| compound | case | method | interatomic distance in the F–Si bond to the surface before momentum transfer [angstrom] | pre-recoil Bader charge QB of the F that receives the kick [e] |
|---|---|---|---|---|
| HF-modified Si(100) (3.4 HF nm⁻² added to the bare p(2×2) buckled-dimer surface) | recoil ejection of F from the surface, fluorine at the very top of the slab, attached through 1 F–Si bond, recoiling perpendicularly outward, 0 K, 1.18 nm² cell | r²SCAN | 1.62 | -0.86 |